First-principles data

r2SCAN+rVV10 predicts that Sr2IrRuFe2Si4 [C222] has a magnetic moment per atom of 0.29 μB per atom. DFT (PBEsol) predicts that PtRu3Gd2 [R-3m] has a magnetic moment per atom of 2.30 μB per atom.